Within PBEsol on HSE06 geometries, interstitial Ge in zinc-blende SiGe [F-43m] (an ordered alloy, charge +1, spin 1/2, about Cs symmetry, nucleus: Ge with 4 Si at 2.40 to 2.43 Å, 3.18 Å from the atom with the most spin, mean of 2 alike) (remark: this charge is never the stable one; the isotropic part lacks core polarization) is found to have an isotropic ⁷³Ge hyperfine constant of -12.3 MHz and a ⁷³Ge axial hyperfine parameter b (defined by A∥ = a + 2b) of -0.58 MHz.
Within HSE06 hybrid DFT, the complex formed by an O-site vacancy and an O-site vacancy (V_O–V_O) in hexagonal germanium oxide (charge -1, spin 1/2, about C2 symmetry, nucleus: Ge with 2 O at 1.83 Å, with the most spin) (remark: the isotropic part lacks core polarization) is found to have an isotropic ⁷³Ge hyperfine constant of -494 MHz and a ⁷³Ge axial hyperfine parameter b (defined by A∥ = a + 2b) of -9.14 MHz.
Within PBEsol on HSE06 geometries, the complex formed by a single vacancy and a F interstitial (V_Ge–F_i) in diamond-cubic germanium [Fd-3m, cubic] (at the measured lattice, charge -2, spin 1/2, about C1 symmetry, nucleus: Ge with 4 Ge at 2.45 to 2.46 Å, 2.46 Å from the atom with the most spin) (remark: probably depends on the cell's size; sensitive to the k-mesh; the isotropic part lacks core polarization) is found to have an isotropic ⁷³Ge hyperfine constant of -11.0 MHz and a ⁷³Ge axial hyperfine parameter b (defined by A∥ = a + 2b) of -1.34 MHz.